Computed values

Ga3AlSb4 [Cm] | GGA-PBEsol (remark: doubtful: the gap is so narrow that the bands may be crossed or inverted) | calculated direct band gap 0.362 eV
CsHO [Cmc21], +3% biaxial strain in the (001) plane, other dimensions held | AK13 | mean high-frequency relative permittivity 2.409 | isotropically averaged refractive index n(λ → ∞) 1.552
Al5PAsSb3 [R3m] | r²SCAN+rVV10 | calculated direct band gap 0.785 eV
Cd-Rh-Ni-Tl compound CdRhNiTl [F-43m, No. 216] | HSE06 hybrid DFT | DOS within ~0.2 eV of EF 0.491 states/eV per atom | average Fermi velocity 5.599 10⁵ m/s | second-order elastic constant C11 104.0 GPa | second-order elastic constant C12 154.0 GPa | second-order elastic constant C44 67.89 GPa
TiSn3Se8 (titanium tin selenide) [P2/m, No. 10], under uniaxial strain of +3.6% in the [100] direction, other dimensions fixed | TASK | calculated E_gap 0.00 eV
CdPbSeTe [P3m1, No. 156] | GGA-PBEsol | hole conductivity effective mass (directional harmonic mean) 0.601 mₑ
Y-Zn-In compound Y2ZnIn3 [Cm, No. 8] | SevenNet-0 (machine-learned potential) | atomic volume 24.2 A^3/atom
Li3BrICl [Cc, No. 9] | HISS (remark: doubtful: it includes the strain energy of another functional's geometry) | formation energy referenced to the Imm2 phases of Li3BrI2 and Li3BrCl2 8.467 meV per atom
RbSrSb (rubidium strontium antimonide) [P4/nmm, No. 129], in the RbSrAs lattice | r2SCAN meta-GGA | calculated E_gap 1.93 eV
Al2PSb [R3m, No. 160], +1.5% uniaxial strain parallel to [0001] | HSE06 hybrid DFT (remark: without LO-TO splitting) | highest-frequency Γ mode without LO–TO splitting 431 1/cm
Ra2SrCaBr8 [C2/m], +3% uniaxial strain along [010] | GGA-PBEsol (remark: without LO-TO splitting) | highest-frequency Γ mode without LO–TO splitting 161 1/cm
In4NSb3 [Pmm2, No. 25] | MS1 | DOS within ~0.2 eV of EF 0.119 states/eV per atom
HfZr5C3N3 [P3m1, No. 156] | r²SCAN+SOC | calculated E_gap 0.00 eV
GaAl4As5 [I-4m2] | GGA-PBEsol | static relative permittivity 12.3
Ti-Ni-Zn compound TiNi3Zn2 [P4/mmm, No. 123] | r2SCAN meta-GGA | ab-plane electron-phonon resistivity at 300 K 16.83 micro-ohm cm | phonon resistivity ρph parallel to c at T = 300 K 13.17 micro-ohm cm | λe-ph 0.288 | electron MFP at 300 K 8.968 nm
Gd2B [R-3m] | HSE03 (remark: without LO-TO splitting) | highest-frequency Γ mode without LO–TO splitting 354 1/cm